Crystal	Space group	Case	Functional	Result
As₂CdLaLi	#156	-0.75% biaxial strain parallel to (0001)	HSE06	calculated smallest direct gap 1.609 eV; hole mass (harmonic mean over directions) 0.224 m_e; energy relative to the unstrained cell 1.036 meV/atom; mean in-plane stress, positive in tension -0.931 GPa
CdHgSeTe	#115	Pmm2 ordered phase, 33% dissimilar pairs	r2SCAN	energy relative to the P-4m2 order 0.143 meV/atom
Mo2CrTaN4	P-3m1	-	r2SCAN	energy of formation -0.6 eV per atom
Co₂Fe₄NiPd	#99	external pressure of 4 GPa	PBEsol	volume 11 Å³ per atom